Simulation summary

## RuCl2(CO)2(a) → RuCl(CO)2(a) + Cl(a) on the Al-terminated (100) face of RuAl
RPBE//rev-vdW-DF2 results
remark: the barrier may be too low, as DFT didn't follow the whole path; the top lies below the separated reactants or products
activation barrier from the adsorbed reactant: -0.08 eV

## CH2CHCHCH* → CHCHCHCH* + H* on Ru(0001)
r2SCAN+rVV10//rev-vdW-DF2 results
remark: the same calculation in rev-vdW-DF2 missed its lab check
activation barrier from the adsorbed reactant: 0.28 eV

## reaction Al(hfac)I* → AlI* + hfac* on Al-terminated θ-CuAl2(001), hfac: hexafluoroacetylacetonate
rev-vdW-DF2 results
remark: this method missed its lab check; the saddle has no imaginary mode on a rigid slab
activation barrier from the adsorbed reactant: 0.68 eV

## the reaction Ni(EtCp)2* → Ni(EtCp)* + (EtCp)* on Al/Ni-terminated NiAl(110)
RPBE//rev-vdW-DF2 results
remark: the saddle is mainly another motion than the bond's breaking; the reactant is unbound in this method, so this means little
activation barrier from the adsorbed reactant: 1.16 eV

## CH3Cl_ad → CH3_ad + Cl_ad on TiSi2(021) (C49 phase, Si termination, axes b > c > a)
optB88-vdW//rev-vdW-DF2 results
remark: the same calculation in rev-vdW-DF2 missed its lab check
activation barrier from the adsorbed reactant: 0.45 eV
energy of the transition state relative to the gas-phase reactant: 0.12 eV

## CH2CH* → C2H2* + H* on Mo(111)
r2SCAN+rVV10//rev-vdW-DF2 results
remark: the same calculation in rev-vdW-DF2 missed its lab check
activation barrier from the adsorbed reactant: 0.19 eV

## reaction CCC* → C2* + C* on Si-terminated ZrSi2(021) (axes c < a < b)
RPBE//rev-vdW-DF2 results
remark: the surface itself rearranges
activation barrier from the adsorbed reactant: 1.48 eV

## CCHCHCCHC* dissociation into CHCCHCHC* and C* on Rh(111) with 4.0 preadsorbed N atoms per nm², 1.01 nm² cell
r2SCAN+rVV10//rev-vdW-DF2 results
remark: the same calculation in rev-vdW-DF2 missed its lab check on clean surfaces' barriers; the layer rearranges into a higher form than its reference, and a lower one may exist; the slab's lower magnetic state isn't used
activation barrier from the adsorbed reactant: 1.63 eV
reverse activation barrier from the separately adsorbed products: 1.28 eV
energy of the transition state less that on the clean surface, both relative to the gas: 1.13 eV

## surface reaction MoO(HCl)(NH2)Cl2(ads) → MoO(NH2)Cl2(ads) + HCl(ads) on Mo/N-terminated β-Mo2N(001)
RPBE//rev-vdW-DF2 results
remark: the saddle is mainly another motion than the bond's breaking
activation barrier from the adsorbed reactant: 0.45 eV

## reaction Ir(acac)(CO)2* → Ir(CO)2* + acac* on Ir(111) precovered with 1.2 acac per nm², 1.61 nm² cell, acac: acetylacetonate
optB88-vdW//rev-vdW-DF2 results
remark: the same calculation in rev-vdW-DF2 missed its lab check on clean surfaces' barriers; the saddle has no imaginary mode on a rigid slab; DFT didn't follow the whole path
activation barrier from the adsorbed reactant: 1.08 eV
energy of the transition state relative to the gas-phase reactant: -1.78 eV
energy of the transition state less that on the clean surface, both relative to the gas: 0.01 eV

## hydrogen transfer from adsorbed CH3CHC to the N-terminated ε-TaN(10-11) surface to form adsorbed CH2CHC
optB88-vdW//rev-vdW-DF2 results
remark: the same calculation in rev-vdW-DF2 missed its lab check
activation barrier from the adsorbed reactant: 0.73 eV

## the reaction CH3CH(CH3)NCHCNC(CH3)CH3* → CH3CH(CH3)NCHCNC(CH2)CH3* + H* on Ni(111)
r2SCAN+rVV10//rev-vdW-DF2 results
remark: the same calculation in rev-vdW-DF2 missed its lab check
activation barrier from the adsorbed reactant: 0.81 eV

## scission of surface-bound CH2C(O)CHN(CH2)CH2O into surface-bound CH2NCHC(CH2)O and HCHO on Cu(111)
rev-vdW-DF2 results
remark: this method missed its lab check
activation barrier from the adsorbed reactant: 0.93 eV

## reaction cyclo[CH2CH2CH2CHCH2CH2CHCH]* → cod* + H* on Si-terminated IrSi(011) (axes b < a < c), cod: 1,5-cyclooctadiene
rev-vdW-DF2 results
remark: this method missed its lab check
activation barrier from the adsorbed reactant: 1.04 eV

## ligand dissociation Al(CH3CH(CH2)CH3)2Cl(ad) → Al(CH3CH(CH2)CH3)Cl(ad) + CH3CH(CH2)CH3(ad) on Al3Ta(110) (Al-terminated)
rev-vdW-DF2 results
remark: this method missed its lab check; a pose with a barely broken bond is lower; the top lies below the separated reactants or products
activation barrier from the adsorbed reactant: 0.13 eV

## the reaction Al(CH3CH(CH2)CH3)F2* → Al(CH3CH(CH2)CH3)F* + F* on Al/Ir-terminated IrAl(110)
rev-vdW-DF2 results
remark: this method missed its lab check
activation barrier from the adsorbed reactant: 0.77 eV
energy of the transition state relative to the gas-phase reactant: -1.44 eV